First-principles data

1. NbRuRhAl, (110) film, about 8 Å thick: HSE density of states within about 0.2 eV of the Fermi level 0.370 states/eV per atom
2. In$_4$Rh$_5$Mn in P4/mmm: r²SCAN volume 16.0 Å³ per atom
3. fluorite PuO$_2$, neutral Li interstitial (Li$_{\mathrm{i}}$), supercell of 24 atoms: v2-sregTM net spin moment of the cell 33 μB, largest spin moment on one atom 4.316 μB
4. Sc6Ru5Sn in Immm, (001) surface, 20.3 Å film: HSE density of states within about 0.2 eV of the Fermi level 0.509 states/eV per atom
5. Pd$_8$Nb in I4/mmm: PET-OMAD-S (machine-learned potential) bulk modulus 198 GPa
6. ordered Cd$_{0.625}$Zn$_{0.375}$S$_{0.375}$Se$_{0.625}$ in P3m1, P-for-S substitution (P$_{\mathrm{S}}$) (site 1 of 3), substitution level 1/9: PET-OMat-S (machine-learned potential) substitution energy 1.50 eV
7. AuPtTi in I4mm, (1 1 0) face, t$_{film}$ = 9.4 Å: r2SCAN+SOC work function 4.79 eV
8. β-AlAgO$_2$, Se-for-Ag substitution (Se$_{\mathrm{Ag}}$), substitution level 1/8: RS-DDH calculated widest gap near the Fermi level 2.356 eV, calculated gap between filled and empty levels 2.356 eV, net spin moment of the cell 1 μB, largest spin moment on one atom 0.393 μB [measured: undoped AlAgO2 (orthorhombic β, Pna21): band gap 2.95 eV]
9. Al$_2$IrLa in Cmcm, (0 0 1) face, t$_{film}$ = 11.0 Å: r²SCAN surface energy 1.38 J/m²
10. Hf$_8$C$_4$N in R$\bar{3}$m: PET-MAD-S 1.6 (machine-learned potential) energy of formation -1.03 eV per atom
11. ZnCu$_2$SiO$_4$ in C2/m, (0 1 0) face, t$_{film}$ = 5.6 Å: HSE electron affinity 3.13 eV
12. Sc2ZnGa, (110) film, about 9 Å thick, with Al for the outermost Ga: HSE density of states within about 0.2 eV of the Fermi level 0.643 states/eV per atom
13. CaSiN2 in I-42d, (110) surface, 3.7 Å film: MS1 electron affinity 1.68 eV
14. Tl$_2$SrO$_2$ in R$\bar{3}$m, two-dimensional (2D) nanosheet, N = 3 layers: HISS calculated band gap 2.89 eV
15. MgCs$_2$Br$_3$Cl in Immm: r²SCAN energy of formation -2.10 eV per atom
16. GaNi$_2$Ca$_2$C in Immm, (1 0 0) face, t$_{film}$ = 8.0 Å: GGA-PBEsol work function 3.61 eV